DFT results

At the DFT-PBE level, monoclinic Mg₃Zn₅O₈ [Pm, No. 6] shows an average volume per atom of 12.9 Å3/atom.

At the DFT-PBEsol level, tetragonal AgCrF₃ [I4/mcm, No. 140] (spins ferromagnetic) shows an average volume per atom of 12.7 Å3/atom.

At the rev-vdW-DF2 level, trigonal WMoSeSTe₂ [P3m1, No. 156] (+4.5% biaxial strain in the (0001) plane) shows an average volume per atom of 23.5 Å3/atom.

According to DFT-r2SCAN, triclinic InAl₂Sb₃ [P1, No. 1] has an average volume per atom of 31.2 Å3/atom.